DFT results

Calculations on Cu at the Σ9 symmetric tilt GB in fcc Ir with boundary plane (221) and tilt axis [1-10] (replacing Ir, 4.51 solute atoms per nm²) with PBEsol+SOC + Landauer transport (remark: the same calculation in r2SCAN missed its lab check on pure metals' clean boundaries; may not be converged) yield an excess specific resistance relative to the clean boundary of 0.117 fΩ m², a specific resistance (resistance × area) of 0.789 fΩ m², an average probability of electron reflection of 59.6 % and a ballistic Landauer conductance per unit area of 0.7560 ×10¹⁵ S/m².
With RPBE on r²SCAN+rVV10 geometries, we obtain for a short-circuited Mo(110)/wurtzite Al0.67Sc0.33N(0001)/Mo(110) capacitor (8 cation planes thick, ordered alloy with zigzag chains of the rarer cation, bcc Mo strained to fit the film, single domain, with Si in place of all the outermost cations at its top interface) (remark: not checked against measurements; an interface reacted) an average electron barrier of the two contacts, poled up minus poled down of 0.42 eV and an energy of the up-polarized state relative to the down-polarized state of -0.25 J/m².